DFT results

| Compound | Symmetry | System | Method | Result |
|---|---|---|---|---|
| La1 Pd5(101̄1) surface | P6/mmm, no. 191 | LaPd₂-terminated, with Pd beneath and, on the other side, Pd-terminated, with Pd and Pd beneath | DFT-r2SCAN | mean surface energy γ 1.51 J m-2; mean direction-averaged surface stress (tensile positive) 1.3 N/m |
| TmNiGa4 | Cmcm | (010) surface, ending in 2 Ga over Ga and, on the other side, ending in Ga over Tm | DFT-r2SCAN | mean surface energy γ 1.28 J m-2; mean direction-averaged surface stress (tensile positive) 1.3 N/m |
| BiMgO3 | R3 | (10-11) surface, ending in half a plane of O over Bi and, on the other side, ending in half a plane of O over Mg | DFT-r2SCAN | mean surface energy γ 0.94 J m-2; mean direction-averaged surface stress (tensile positive) 0.2 N/m |
| O25 Ta9 V1(211) surface | I4̄, no. 82 | O-terminated, with O and Ta beneath and, on the other side, O-terminated, with TaO₂, TaO₂, O and TaO₂ beneath | DFT-r2SCAN | mean surface energy γ 1.38 J m-2; mean direction-averaged surface stress (tensile positive) 0.6 N/m |
| P3 Ti4(310) surface | I4̄3d, no. 220 | Ti-terminated, with P beneath and, on the other side, TiP₂-terminated, with Ti₄P beneath | DFT-r2SCAN | mean surface energy γ 1.59 J m-2; mean direction-averaged surface stress (tensile positive) 2.0 N/m |
| YMg11Pd | C2/m | (010) surface, ending in 2 Mg over 2 Mg and 2 Mg and, on the other side, ending in 2 Mg over 2 Mg and YMgPd | DFT-r2SCAN | mean surface energy γ 0.88 J m-2; mean direction-averaged surface stress (tensile positive) 0.3 N/m |
| Cu2 Gd1 Si2(001) surface | I4/mmm, no. 139 | Gd-terminated, with Si beneath and, on the other side, Si-terminated, with 2 Cu beneath | DFT-r2SCAN | mean surface energy γ 1.99 J m-2; mean direction-averaged surface stress (tensile positive) -0.4 N/m |
| ZnInGaTeSe3 | P1 | (001) surface, ending in half a plane of Te over Ga and, on the other side, ending in half a plane of Te over Se | r2SCAN+rVV10 | mean surface energy γ 0.87 J m-2; mean direction-averaged surface stress (tensile positive) 0.6 N/m |
| Ga1 Rh1 Th1(112̄1) surface | P6̄2m, no. 189 | terminated by 2 Rh, with 2 Th beneath and, on the other side, Ga-terminated, with Rh beneath | DFT-r2SCAN | mean surface energy γ 1.32 J m-2; mean direction-averaged surface stress (tensile positive) 1.8 N/m |
| B2 C1 Co2 Tm1(001) surface | I4/mmm, no. 139 | B-terminated, with 2 Co beneath and, on the other side, TmC-terminated, with B beneath | DFT-r2SCAN | mean surface energy γ 2.17 J m-2; mean direction-averaged surface stress (tensile positive) -0.4 N/m |
| B2 Ru5 Ta3(110) surface | P4/mbm, no. 127 | terminated by half a layer of Ru, with B beneath and, on the other side, terminated by half a layer of Ru, with Ta₂Ru₂B₂ beneath | DFT-r2SCAN | mean surface energy γ 3.10 J m-2; mean direction-averaged surface stress (tensile positive) 2.3 N/m |
| Hf2ZrPtAu2Al3 | Amm2 | (102) surface, ending in 2 Au over 2 Hf and, on the other side, ending in PtAl over Zr | DFT-r2SCAN | mean surface energy γ 1.83 J m-2; mean direction-averaged surface stress (tensile positive) 2.2 N/m |
| P1 Ru2 Si1 Sr1(101) surface | I4mm, no. 107 | terminated by half a layer of Sr, with Ru and Si beneath and, on the other side, terminated by half a layer of Sr, with Ru and P beneath | DFT-r2SCAN | mean surface energy γ 1.85 J m-2; mean direction-averaged surface stress (tensile positive) 1.5 N/m |
| CaPtO3 | Cmcm | (001) surface, ending in CaO over O and, on the other side, ending in O over Pt | DFT-r2SCAN | mean surface energy γ 1.74 J m-2; E − E_VBM of occupied surface states 0.78 eV; offset of the empty surface band minimum below the bulk CBM 0.36 eV; mean direction-averaged surface stress (tensile positive) -0.7 N/m |
| Ga1 Ni2 Ta1(100) surface | Fm3̄m, no. 225 | terminated by 2 Ni, with TaGa beneath and, on the other side, TaGa-terminated, with 2 Ni beneath | DFT-r2SCAN | mean surface energy γ 2.58 J m-2; mean direction-averaged surface stress (tensile positive) 3.6 N/m |
| Ti₂AlN MAX phase(101̄0) surface | - | terminated by 2 N, with Ti₂Al beneath and, on the other side, Ti₂Al-terminated, with Ti₂Al beneath | DFT-r2SCAN | mean surface energy γ 2.51 J m-2; mean direction-averaged surface stress (tensile positive) 0.1 N/m |
| Ag4 Sc1 Y3(001) surface | P4/mmm, no. 123 | Ag-terminated, with Y and Ag beneath and, on the other side, Y-terminated, with Ag beneath | DFT-r2SCAN | mean surface energy γ 1.32 J m-2; mean direction-averaged surface stress (tensile positive) 1.0 N/m |
| Ba10 Bi4 O3(001) surface | I4/mmm, no. 139 | BaBi-terminated, with Ba₂O beneath and, on the other side, Ba₂O-terminated, with Bi beneath | r2SCAN+rVV10 | mean surface energy γ 0.46 J m-2; mean direction-averaged surface stress (tensile positive) 0.8 N/m |
| piemontite (Ca₂MnAl₂Si₃O₁₂(OH)) | - | (001) surface plane, terminated by Ca (out of CaO), with 2 O, 2 O (out of O₂H), SiO, Si, Mn, O, CaO, O, O, Si, 2 O, 2 Al, 2 O, Si, O, O, CaO, O, Mn, Si, SiO, O₂H, 2 O, O, CaO and 2 Al beneath and, on the other side, terminated by H (out of O₂H), with O, O (out of CaO) and 2 Al beneath | r2SCAN+U | mean surface energy γ 1.38 J m-2; E − E_VBM of occupied surface states 0.20 eV; mean direction-averaged surface stress (tensile positive) 0.1 N/m |
| B2 Ir3 Tm1(112̄1) surface | P6/mmm, no. 191 | TmIr₂B₂-terminated, with Ir beneath and, on the other side, Ir-terminated, with TmIr₂B₂ beneath | DFT-r2SCAN | mean surface energy γ 2.04 J m-2; mean direction-averaged surface stress (tensile positive) 3.4 N/m |
| Ti4CO | I41md | (101) surface, ending in O over Ti and Ti2O and, on the other side, ending in Ti over Ti2C, Ti and C | DFT-r2SCAN | mean surface energy γ 2.15 J m-2; mean direction-averaged surface stress (tensile positive) 1.0 N/m |
| Al20 Gd1 V2(100) surface | Fd3̄m, no. 227 | terminated by 4 Al, with Al beneath and, on the other side, terminated by 2 Al, with GdAl₄ beneath | DFT-r2SCAN | mean surface energy γ 1.20 J m-2; mean direction-averaged surface stress (tensile positive) 2.6 N/m |
| Ir1 Mg1 Ni1(001) surface | Imma, no. 74 | terminated by 2 Ni, with Mg beneath and, on the other side, Mg-terminated, with 2 Ir beneath | DFT-r2SCAN | mean surface energy γ 1.82 J m-2; mean direction-averaged surface stress (tensile positive) 2.2 N/m |
| ScAuGe | P63mc | (0001) surface, ending in Au over Ge and, on the other side, ending in Sc over Ge | DFT-r2SCAN | mean surface energy γ 1.39 J m-2; mean direction-averaged surface stress (tensile positive) 0.2 N/m |